crystal, space group, system, method, "maximum stable charge state, q_max [e]", lowest stable charge state q [e]
monoclinic Al₇BN₈, "Cm, #8", "Pt atom occupying a B lattice site, chemically ordered alloy", HSE06, 2, -3